Simulation summary

monoclinic Li$_{3}$BN$_{2}$ in P2$_{1}$/c, N-on-B antisite, growth conditions giving the lowest defect formation energy
functional: r2SCAN with HSE06 band edges
formation energy with Fermi level in mid gap: 2.15 eV